[OFR2] Ti2TaSi4Ge2 (space group C2) (remark: doubtful: it includes the strain energy of another functional's geometry): enthalpy of mixing ΔH_mix from the C222 end members Ti2TaGe6 and Ti2TaSi6 = 14.64 meV/atom